HSE06-D3(BJ)//r²SCAN+rVV10 with a ωB97M-V cluster correction predicts that the reaction Br* + H* → HBr(g) (recombinative desorption) at the two atoms of the upper terrace's last dimer (Ge-Br and Ge-H) on otherwise H-covered Si(001)-(2×1) with SB steps (rebonded) (A = 4.73 nm² per surface cell) (remark: r2SCAN+rVV10 missed its lab check on barriers; a lower path may exist; the saddle may be that of another motion) has a forward activation energy of 2.07 eV, an activation energy of the reverse reaction starting from the adsorbed products of 0.02 eV and an energetic span of the reaction path, desorption included (largest rise from any state to a later one) of 2.43 eV.
r²SCAN+rVV10 gives the reaction O-SiH3* + H2O → O-SiH2(OH)* + H2 (co-reactant's ligand exchange; following O-H* + SiH3(NiPr2) → O-SiH3* + HNiPr2; the grafted Si is bonded to one O of the surface) on amorphous SiO$_{2}$ surface with an OH density of 4.1 nm⁻² (A = 1.45 nm² per surface cell) (remark: this method missed its lab check on barriers; one patch of a glass that a learned potential made) a forward reaction barrier from the adsorbed state of 1.08 eV, a ΔE‡ measured from the infinitely separated reactants of 0.41 eV and an activation energy of the reverse reaction starting from the adsorbed products of 1.77 eV.
r²SCAN+rVV10 gives the reaction Hf-O + NH3 → Hf-NH2 + H-O of one molecule with one Hf-O bond in HfO$_{2}$ in non-crystalline form (one site selected for a low-lying transition state and product, d(Hf–O) = 1.92 Å, ∠Hf–O–Hf = 113°, attacked Hf with 7 O neighbors, leaving O with 2 Hf) (remark: barely checked against measurements; a learned potential made the glass; other bonds change too; probably about 0.2 eV too low, to judge by coupled cluster on molecules; the search is unsure in glasses with a metal; includes the molecule's move from another atom, where it may react more easily; the attacked bond doesn't fully break) a transition-state energy above the molecule's lowest state beside the bond of 0.71 eV.
r²SCAN+rVV10 gives the reaction SiH3CH3(g) → SiH2CH3* + H* (dissociative adsorption) at two top atoms that surface each other across a trough (bare Si and bare Si) on otherwise hydrogen-covered silicon (110) surface (A = 1.25 nm² per surface cell) (remark: this method missed its lab check on barriers) a forward reaction barrier from the adsorbed state of 0.05 eV, a ΔE‡ measured from the infinitely separated reactants of -0.20 eV, a reverse reaction barrier of 2.21 eV and a max(E$_{j}$ − E$_{i}$) over all states i and later states j of the reaction path of 0.05 eV.
r²SCAN+rVV10 gives the reaction N-H* + SiH3Cl → N-SiH3* + HCl on a-Si$_{3}$N$_{4}$ with 4.3 NH$_{2}$/nm² and 4.3 NH/nm² (A = 1.16 nm² per cell) (remark: this method missed its lab check on barriers; its edge-sharing tetrahedra may be unusually reactive; one patch of a glass that a learned potential made; the slab has a lower form) a transition-state energy relative to the adsorbed state of 0.68 eV and a transition-state level, with the zero of energy at the separated reactants of -0.18 eV.
rev-vdW-DF2//r²SCAN+rVV10 gives the reaction Ge-H* + SiH3Me → Ge-SiH2Me* + H2 (SiH3Me = methylsilane) on germanium (100) surface, 2×1 dimer reconstruction, with one hydrogen atom on each dimer atom (A = 1.28 nm² per cell) (remark: r2SCAN+rVV10 missed its lab check on barriers; other bonds change too) a transition-state energy relative to the adsorbed state of 1.48 eV and a transition-state level, with the zero of energy at the separated reactants of 1.24 eV.
r²SCAN+rVV10 predicts that the reaction Ru(PhEt)(Et-chd) → Ru(PhEt)* + Et-chd* (Ru(PhEt)(Et-chd) = (1-ethyl-1,4-cyclohexadiene)(ethylbenzene)ruthenium) on clean (110) facet of W (A = 1.13 nm² per cell) (remark: this method missed its lab check on barriers; crowded by its periodic images; from a constrained structure, not a true saddle; the adsorbed molecule has a nearly broken bond) has a transition-state energy relative to the adsorbed state of 0.82 eV.
RPBE//r²SCAN+rVV10 predicts that the reaction SiCl3CH3(g) → SiCl2CH3* + Cl* (dissociative adsorption; SiCl2CH3 goes to the C atom and Cl to the Si atom) at an atom of a step's edge and a top atom bonded to it (bare C and bare Si) on H-covered 4H-SiC(0001) with bilayer steps, apart from the reacting sites (A = 2.62 nm² per surface cell) (remark: r2SCAN+rVV10 missed its lab check on barriers) has a forward reaction barrier from the adsorbed state of 0.63 eV, a ΔE‡ measured from the infinitely separated reactants of 0.78 eV, a reverse reaction barrier of 1.26 eV and a max(E$_{j}$ − E$_{i}$) over all states i and later states j of the reaction path of 0.78 eV.